Simulation summary

We ran PBEsol + non-self-consistent spin-orbit coupling on rescaled r2SCAN geometries on an isolated 0.44 nm thick (110) slab of tetragonal Os2Al3 intermetallic [No. 139] (conduction along [1-10] at 300 K, 2 atomic planes thick) (remark: not checked against measurements) and found that its ballistic conductance per width is 2.25 G₀/nm, its ballistic conductance per cross-sectional area is 0.396 ×10¹⁵ S/m², its ratio to the bulk's ballistic conductance per area is 0.715 and its ratio to the bulk's conductivity (at the same constant relaxation time) is 0.284.

We ran r2SCAN on rescaled PBEsol geometries on an isolated 1.19 nm thick (0001) slab of hexagonal cobalt [No. 194] (6 atomic layers thick, top surface covered by an ordered chlorine overlayer at 9.6 atoms nm⁻², T = 300 K, current ∥ [1-100]) (remark: not checked against measurements; the adsorbed atoms are so close that they probably repel and overlap) and found that its ballistic conductance per width (Fermi level shifted by -0.2 eV) is 14.5 G₀/nm, its ballistic conductance per width (Fermi level shifted by -0.1 eV) is 14.5 G₀/nm, its ballistic conductance per width (Fermi level shifted by +0.1 eV) is 16.0 G₀/nm and its ballistic conductance per width (Fermi level shifted by +0.2 eV) is 16.2 G₀/nm.

We ran RPBE on rescaled r2SCAN geometries on an isolated 3.05 nm thick (10-10) slab of hexagonal tantalum nitride [No. 187] (asymmetric slab of 24 atomic layers, Ta-terminated top surface, T = 300 K, transport along [1-210]) (remark: not checked against measurements) and found that its ballistic conductance per width is 10.5 G₀/nm, its ballistic conductance per cross-sectional area is 0.264 ×10¹⁵ S/m², its ratio to the bulk's ballistic conductance per area is 6.38 and its ratio to the bulk's conductivity (at the same constant relaxation time) is 6.59.

When an isolated 1.17 nm thick (001) slab of tetragonal tantalum arsenide [No. 109] (asymmetric slab of 8 atomic layers, ordered O adlayer (8.4 atoms/nm²) on the Ta-terminated top surface, 300 K, transport along the lower-conductivity in-plane <100> direction) is calculated with PBEsol on rescaled r2SCAN geometries (remark: not checked against measurements), the ballistic conductance per width is 4.74 G₀/nm, the ballistic conductance per cross-sectional area is 0.315 ×10¹⁵ S/m², the ratio to the bulk's ballistic conductance per area is 7.78 and the ratio to the bulk's conductivity (at the same constant relaxation time) is 7.16.

When an isolated 0.64 nm thick (111) slab of cubic tantalum carbide [No. 225] (5-atomic-layer slab, Ta termination on both surfaces, 300 K, current ∥ [1-21]) is calculated with PBEsol on rescaled r2SCAN geometries (remark: not checked against measurements), the ballistic conductance per width is 8.14 G₀/nm, the ballistic conductance per cross-sectional area is 0.984 ×10¹⁵ S/m², the ratio to the bulk's ballistic conductance per area is 0.882 and the ratio to the bulk's conductivity (at the same constant relaxation time) is 0.392.

When a free-standing 0.75 nm thick (101) film of CuAl2 [I4/mcm] (12 atomic layers, both faces Al-terminated and cut 0.34 Å above the next Cu layer, with 4.3 N atoms/nm² adsorbed in an ordered layer on the top face, 300 K, current along [1-1-1]) is calculated with r²SCAN (remark: not checked against measurements; partly reconstructed from the ideal cut), the ballistic conductance per width (Fermi level shifted by -0.2 eV) is 5.14 G₀/nm, the ballistic conductance per width (Fermi level shifted by -0.1 eV) is 4.58 G₀/nm, the ballistic conductance per width (Fermi level shifted by +0.1 eV) is 4.26 G₀/nm and the ballistic conductance per width (Fermi level shifted by +0.2 eV) is 4.41 G₀/nm.

When an isolated 1.05 nm thick (11-20) slab of trigonal Pd2Al3 intermetallic [No. 164] (conduction along [1-100] at 300 K, 5 atomic planes thick) is calculated with PBEsol on rescaled r2SCAN geometries (remark: not checked against measurements), the ballistic conductance per width is 6.88 G₀/nm, the ballistic conductance per cross-sectional area is 0.507 ×10¹⁵ S/m², the ratio to the bulk's ballistic conductance per area is 0.889 and the ratio to the bulk's conductivity (at the same constant relaxation time) is 0.543.

We ran r²SCAN on an isolated 1.87 nm thick (01-11) slab of trigonal ditantalum nitride [No. 164] (24 atomic planes, Ta termination top and bottom, bulk-truncated d_12(Ta–N) = 0.18 Å, 300 K, I ∥ [2-1-10]) (remark: not checked against measurements) and found that its ballistic conductance per width (Fermi level shifted by -0.2 eV) is 11.1 G₀/nm, its ballistic conductance per width (Fermi level shifted by -0.1 eV) is 12.9 G₀/nm, its ballistic conductance per width (Fermi level shifted by +0.1 eV) is 15.2 G₀/nm and its ballistic conductance per width (Fermi level shifted by +0.2 eV) is 15.5 G₀/nm.

We ran PBEsol + non-self-consistent spin-orbit coupling on rescaled r2SCAN geometries on an isolated 1.17 nm thick (101) slab of tetragonal ditantalum silicide [No. 140] (18 atomic planes, Ta termination top and bottom, bulk-truncated d_12(Ta–Si) = 0.34 Å, 300 K, I ∥ [010]) (remark: not checked against measurements) and found that its ballistic conductance per width is 3.44 G₀/nm, its ballistic conductance per cross-sectional area is 0.228 ×10¹⁵ S/m², its ratio to the bulk's ballistic conductance per area is 0.888 and its ratio to the bulk's conductivity (at the same constant relaxation time) is 0.383.

We ran PBEsol on rescaled r2SCAN geometries on an isolated 0.45 nm thick (0001) slab of hexagonal rhenium [No. 194] (conduction along [1-100] at 300 K, 2 atomic planes thick) (remark: not checked against measurements) and found that its ballistic conductance per width is 9.53 G₀/nm, its ballistic conductance per cross-sectional area is 1.66 ×10¹⁵ S/m², its ratio to the bulk's ballistic conductance per area is 1.43 and its ratio to the bulk's conductivity (at the same constant relaxation time) is 1.32.

We ran RPBE on rescaled r2SCAN geometries on an isolated 0.74 nm thick (10-11) slab of hexagonal vanadium disilicide [No. 180] (16-layer slab, Si-terminated on both sides, outermost Si–Si interlayer spacing 0.60 Å before relaxation, transport along [11-2-3] at 300 K) (remark: not checked against measurements; functionals differ widely on its moments) and found that its ballistic conductance per width (Fermi level shifted by -0.2 eV) is 2.67 G₀/nm, its ballistic conductance per width (Fermi level shifted by -0.1 eV) is 2.66 G₀/nm, its ballistic conductance per width (Fermi level shifted by +0.1 eV) is 2.17 G₀/nm and its ballistic conductance per width (Fermi level shifted by +0.2 eV) is 2.38 G₀/nm.

When an isolated 1.69 nm thick (111) slab of cubic hafnium nitride [No. 225] (13-atomic-layer slab, Hf termination on both surfaces, 300 K, current ∥ [10-1]) is calculated with PBEsol on rescaled r2SCAN geometries (remark: not checked against measurements; functionals differ widely on its moments), the ballistic conductance per width (Fermi level shifted by -0.2 eV) is 15.8 G₀/nm, the ballistic conductance per width (Fermi level shifted by -0.1 eV) is 16.9 G₀/nm, the ballistic conductance per width (Fermi level shifted by +0.1 eV) is 18.3 G₀/nm and the ballistic conductance per width (Fermi level shifted by +0.2 eV) is 16.6 G₀/nm.

We ran PBEsol + non-self-consistent spin-orbit coupling on rescaled r2SCAN geometries on a free-standing 0.75 nm thick (100) film of OsAl [Pm-3m] (5 atomic layers, both faces Al-terminated, 300 K, current along [011]) (remark: not checked against measurements) and found that its ballistic conductance per width is 5.24 G₀/nm, its ballistic conductance per cross-sectional area is 0.542 ×10¹⁵ S/m², its ratio to the bulk's ballistic conductance per area is 0.434 and its ratio to the bulk's conductivity (at the same constant relaxation time) is 0.443.

We ran PBEsol on rescaled r2SCAN geometries on a free-standing 0.63 nm thick (110) film of PtAl2 [Fm-3m] (3 atomic layers, 300 K, current along [001]) (remark: not checked against measurements) and found that its ballistic conductance per width is 7.14 G₀/nm, its ballistic conductance per cross-sectional area is 0.885 ×10¹⁵ S/m², its ratio to the bulk's ballistic conductance per area is 0.959 and its ratio to the bulk's conductivity (at the same constant relaxation time) is 0.674.

When an isolated 1.16 nm thick (010) slab of orthorhombic Cu3Al intermetallic [No. 59] (with a the shorter of a and b, 9 atomic layers, both terminations Al/Cu, 300 K, current flowing along [001]) is calculated with r²SCAN (remark: not checked against measurements), the ballistic conductance per width (Fermi level shifted by -0.2 eV) is 13.7 G₀/nm, the ballistic conductance per width (Fermi level shifted by -0.1 eV) is 13.9 G₀/nm, the ballistic conductance per width (Fermi level shifted by +0.1 eV) is 11.0 G₀/nm and the ballistic conductance per width (Fermi level shifted by +0.2 eV) is 11.6 G₀/nm.

When an isolated 0.85 nm thick (110) slab of cubic purple plague [No. 225] (conduction along [001] at 300 K, 4 atomic planes thick) is calculated with PBEsol on rescaled r2SCAN geometries (remark: not checked against measurements), the ballistic conductance per width is 7.89 G₀/nm, the ballistic conductance per cross-sectional area is 0.720 ×10¹⁵ S/m², the ratio to the bulk's ballistic conductance per area is 0.970 and the ratio to the bulk's conductivity (at the same constant relaxation time) is 0.688.

When an isolated 1.42 nm thick (100) slab of cubic Mo3Al intermetallic [No. 223] (11-layer slab, Al/Mo-terminated on both sides, transport along the lower-conductivity in-plane <100> direction at 300 K) is calculated with PBEsol + non-self-consistent spin-orbit coupling on rescaled r2SCAN geometries (remark: not checked against measurements), the ballistic conductance per width is 9.49 G₀/nm, the ballistic conductance per cross-sectional area is 0.520 ×10¹⁵ S/m², the ratio to the bulk's ballistic conductance per area is 0.939 and the ratio to the bulk's conductivity (at the same constant relaxation time) is 0.699.

When an isolated 0.44 nm thick (110) slab of tetragonal Ru2Al3 intermetallic [No. 139] (conduction along [1-1-1] at 300 K, 2 atomic planes thick) is calculated with RPBE on rescaled r2SCAN geometries (remark: not checked against measurements; functionals differ widely on its moments), the ballistic conductance per width is 3.23 G₀/nm, the ballistic conductance per cross-sectional area is 0.568 ×10¹⁵ S/m², the ratio to the bulk's ballistic conductance per area is 1.77 and the ratio to the bulk's conductivity (at the same constant relaxation time) is 1.33.

When an isolated 5.05 nm thick (110) slab of cubic rhodium aluminide [No. 221] (conduction along [001] at 300 K, 24 atomic planes thick) is calculated with r²SCAN (remark: not checked against measurements), the ballistic conductance per width (Fermi level shifted by -0.2 eV) is 27.0 G₀/nm, the ballistic conductance per width (Fermi level shifted by -0.1 eV) is 29.0 G₀/nm, the ballistic conductance per width (Fermi level shifted by +0.1 eV) is 33.2 G₀/nm and the ballistic conductance per width (Fermi level shifted by +0.2 eV) is 38.3 G₀/nm.

When a free-standing 2.27 nm thick (110) film of MoSi2 [I4/mmm] (10 atomic layers, 300 K, current along [1-1-1]) is calculated with RPBE on rescaled r2SCAN geometries (remark: not checked against measurements), the ballistic conductance per width (Fermi level shifted by -0.2 eV) is 5.91 G₀/nm, the ballistic conductance per width (Fermi level shifted by -0.1 eV) is 5.61 G₀/nm, the ballistic conductance per width (Fermi level shifted by +0.1 eV) is 8.28 G₀/nm and the ballistic conductance per width (Fermi level shifted by +0.2 eV) is 7.72 G₀/nm.

We ran PBEsol on rescaled r2SCAN geometries on an isolated 1.75 nm thick (100) slab of cubic cobalt monosilicide [No. 198] (32 atomic layers, Co/Si termination on both surfaces, each cut 0.87 Å above the next Co/Si layer, ordered N adlayer on the top surface at 5.2 atoms/nm², T = 300 K, transport along the higher-conductance in-plane <100> direction) (remark: not checked against measurements; functionals differ widely on its moments) and found that its ballistic conductance per width (Fermi level shifted by -0.2 eV) is 4.93 G₀/nm, its ballistic conductance per width (Fermi level shifted by -0.1 eV) is 4.11 G₀/nm, its ballistic conductance per width (Fermi level shifted by +0.1 eV) is 3.95 G₀/nm and its ballistic conductance per width (Fermi level shifted by +0.2 eV) is 3.98 G₀/nm.

We ran RPBE on rescaled r2SCAN geometries on an isolated 1.3 nm thick (110) slab of cubic scandium trialuminide [No. 221] (9 atomic layers, Al-terminated on both sides, ordered N adlayer of 4.2 atoms/nm² on the top surface, T = 300 K, transport along [001]) (remark: not checked against measurements) and found that its ballistic conductance per width (Fermi level shifted by -0.2 eV) is 8.92 G₀/nm, its ballistic conductance per width (Fermi level shifted by -0.1 eV) is 8.48 G₀/nm, its ballistic conductance per width (Fermi level shifted by +0.1 eV) is 6.99 G₀/nm and its ballistic conductance per width (Fermi level shifted by +0.2 eV) is 7.13 G₀/nm.

We ran r²SCAN on an isolated 1.13 nm thick (11-20) slab of hexagonal molybdenum phosphide [No. 187] (7 atomic layers thick, top surface covered by an ordered oxygen overlayer at 5.6 atoms nm⁻², T = 300 K, current ∥ [0001]) (remark: not checked against measurements; magnetic here, unlike the bulk, perhaps spuriously; functionals differ widely on its moments) and found that its ballistic conductance per width (Fermi level shifted by -0.2 eV) is 6.90 G₀/nm, its ballistic conductance per width (Fermi level shifted by -0.1 eV) is 6.44 G₀/nm, its ballistic conductance per width (Fermi level shifted by +0.1 eV) is 7.33 G₀/nm and its ballistic conductance per width (Fermi level shifted by +0.2 eV) is 7.68 G₀/nm.

When an isolated 0.73 nm thick (100) slab of cubic PtAl intermetallic [No. 198] (6 atomic layers, Al/Pt termination on both surfaces, each cut 0.92 Å above the next Al/Pt layer, ordered Cl adlayer on the top surface at 4.2 atoms/nm², T = 300 K, transport along the higher-conductance in-plane <100> direction) is calculated with PBEsol + non-self-consistent spin-orbit coupling on rescaled r2SCAN geometries (remark: not checked against measurements), the ballistic conductance per width (Fermi level shifted by -0.2 eV) is 3.54 G₀/nm, the ballistic conductance per width (Fermi level shifted by -0.1 eV) is 3.29 G₀/nm, the ballistic conductance per width (Fermi level shifted by +0.1 eV) is 3.79 G₀/nm and the ballistic conductance per width (Fermi level shifted by +0.2 eV) is 4.22 G₀/nm.